When calcium on the zinc site in ZnInGaO₄ (space group R3m) (BTE-RTA at 300 K, ordered configuration, neutral defect density 1 × 10^20 cm^-3) is calculated with r²SCAN + T-matrix and Boltzmann transport (remark: this method missed its lab check; the real, disordered material conducts heat much less well), the phonon mean free path ℓ at which the normalised accumulated κ is 50% is 160 nm.